formula; symmetry; functional; DMC correction to the cohesive energy [eV atom⁻¹]
CsSiTe3; Cc; diffusion Monte Carlo on cohesion (with LDA's fixed nodes, against r2SCAN+rVV10); -0.05
antimonic oxide; C2/c; diffusion Monte Carlo on cohesion (with LDA's fixed nodes, against r2SCAN); 0.15
rocksalt strontium monosulfide; -; diffusion Monte Carlo on cohesion (with LDA's fixed nodes, against r2SCAN+rVV10); -0.24
anti-bixbyite triberyllium diphosphide; -; diffusion Monte Carlo on cohesion (with LDA's fixed nodes, against r2SCAN); -0.31
MgO; Fm-3m; diffusion Monte Carlo on cohesion (with LDA's fixed nodes, against r2SCAN); -0.12
Li₃ScBr₄Cl₂; C2; diffusion Monte Carlo on cohesion (with LDA's fixed nodes, against r2SCAN); 0.06
O3-NaScO₂; -; diffusion Monte Carlo on cohesion (with LDA's fixed nodes, against r2SCAN); -0.07